Computed values

FeCoGaAl in Pmmm by r2SCAN -> electric field gradient (EFG) Vzz at iron nuclei -3.12 ×10²¹ V/m², asymmetry parameter η of the Fe EFG tensor 0.39, electric field gradient (EFG) Vzz at cobalt nuclei 2.17 ×10²¹ V/m², asymmetry parameter η of the Co EFG tensor 0.62, Co quadrupolar coupling constant CQ (absolute value) 22.0 MHz, Co NQR frequency ν_NQR (highest line) 4.53 MHz
tetragonal Ti-Ta-Mo compound TiTa3Mo4 in P4/mmm by r2SCAN -> plasma frequency 7.44 eV, root-mean-square Fermi velocity 5.83 ×10⁵ m/s, product of resistivity and mean free path 5.88 ×10⁻¹⁶ Ω m², lowest plasma frequency ωp 7.34 eV, highest plasma frequency ωp in any direction 7.65 eV, ρ × λ (best axis) 5.83 ×10⁻¹⁶ Ω m²
monoclinic As2CaF20Xe4 in P2_1 by r2SCAN+rVV10 -> average net Bader charge per Ca atom 1.73 e, average net Bader charge per As atom 3.26 e, average net Bader charge per Xe atom 1.29 e, average net Bader charge per F atom -0.67 e
tetragonal PdCrSnO6 (palladium chromium tin oxide) in P4_2nm, Mössbauer signal from 119Sn nuclei by r2SCAN -> Sn isomer shift relative to CaSnO3 or SnO2 0.15 mm/s, Sn quadrupole splitting -0.54 mm/s, electric field gradient (EFG) Vzz at tin nuclei 6.26 ×10²¹ V/m², asymmetry parameter η of the Sn EFG tensor 0.51
tetragonal Tl3ZnBr5 (thallium zinc bromide) in I4/mcm by HSE06 -> computed band gap 3.7 eV
tetragonal Y-Sc-Ag compound Y3ScAg2 in P4/mmm by r2SCAN -> V/N 26 A^3/atom
tetragonal Y-Mn-Al compound YMnAl5 in P4/mmm by r2SCAN -> logarithmic volume derivative of the magnetic moment 1.30, K 80.0 GPa
tetragonal Pd-Zn compound Pd7Zn in I4/mmm by r2SCAN -> reflectivity for light of wavelength 450 nm 63 %, reflectivity for light of wavelength 550 nm 66 %, reflectivity for light of wavelength 633 nm 69 %, reflectivity for light of wavelength 650 nm 70 %